| formula | symmetry | case | measured | theory | result |
|---|---|---|---|---|---|
| bcc Fe | Im-3m | - | ordered moment = 2.22 μB (bcc, for Fe, polarised neutron diffraction) | PW91 | density of states within about 0.2 eV of the Fermi level 0.967 states/eV per atom; mean Fermi velocity 3.839 10⁵ m/s; spin polarisation near the Fermi level 35.22 %; largest spin moment on one atom 2.289 μB |
| 1T-TiTe2 | P-3m1 | - | - | DFT (LDA) | density of states within about 0.2 eV of the Fermi level 0.486 states/eV per atom; mean Fermi velocity 4.528 10⁵ m/s |
| fcc copper | - | (111)-oriented surface, 4.1 Å thick | - | DFT-PBEsol | density of states within about 0.2 eV of the Fermi level 0.352 states/eV per atom |
| NbTiO4 | Cmmm | (100) surface, 13.2 Å film | - | DFT-PBE | density of states within about 0.2 eV of the Fermi level 0.470 states/eV per atom |